First-principles data

Formula  Space group  Case  Method  Remark  Result
SrIr₂B₂N  #139  pressurized to 5 GPa  DFT-r2SCAN  without LO-TO splitting  highest phonon wavenumber at q = 0 (without LO–TO splitting) 1189 cm^-1
CsAgZnTe₂  #119  -  DFT-r2SCAN  -  lowest zone-centre optic mode frequency (negative when imaginary) -30.17 cm^-1
Cd₃S₂Se  #160  -  Stillinger-Weber (force field)  -  average volume per atom 25.8 Å³/atom
Mg3Rh2PtIn3  P-62m  -  MS2  -  average volume per atom 17.4 Å³/atom